Calculated properties

We ran r²SCAN+SOC on VTaGe4 (space group P-1) and found that its density of states within about 0.4 eV of the Fermi level is 0.358 states/eV per atom.
We ran PBEsol+SOC on the Mg-Pt-Ni compound MgPt2Ni (space group No. 12) and found that its density of states within about 0.4 eV of the Fermi level is 0.913 states/eV per atom, its largest spin moment on one atom is 0.315 μB and its largest orbital moment on one atom, in size is 0.025 μB.
When the Ba-Cd-In compound Ba2CdIn (space group No. 71) is calculated with PBEsol, the density of states within about 0.4 eV of the Fermi level is 0.736 states/eV per atom.
We ran HSE06 on the Sc-Al-Rh compound ScAlRh2 (space group No. 71) and found that its density of states within about 0.4 eV of the Fermi level is 0.126 states/eV per atom.
When Rh2CuSi (space group Immm) is calculated with rVV10, the density of states within about 0.4 eV of the Fermi level is 0.458 states/eV per atom.
We ran LDA on the Ru-Pt compound Ru3Pt (space group No. 221) and found that its density of states within about 0.4 eV of the Fermi level is 0.988 states/eV per atom.
When WVGe (space group P4/nmm) is calculated with r²SCAN+D3(BJ), the density of states within about 0.4 eV of the Fermi level is 0.675 states/eV per atom.
We ran PBEsol on TiTa2C2 (titanium tantalum carbide) (space group No. 71) (remark: doubtful: it relaxed to a cell whose proportions differ from the given one's by over 8%) and found that its density of states within about 0.4 eV of the Fermi level is 0.468 states/eV per atom.
When tantalum(IV) selenide (TaSe2) (space group No. 166) is calculated with v2-sregTM, the density of states within about 0.4 eV of the Fermi level is 0.485 states/eV per atom.
When Mn3Co (space group Pm-3m) is calculated with LDA (remark: doubtful), the density of states within about 0.4 eV of the Fermi level is 1.376 states/eV per atom.
We ran LDA on Sc8Si5C (space group No. 82) and found that its density of states within about 0.4 eV of the Fermi level is 0.524 states/eV per atom.
We ran PBEsol on MgLaY (space group I4mm) (+3.38% shear strain between [110] and [001]) and found that its density of states within about 0.4 eV of the Fermi level is 1.174 states/eV per atom, its energy relative to the unstrained cell is 4.109 meV/atom and its shear stress is 1.315 GPa.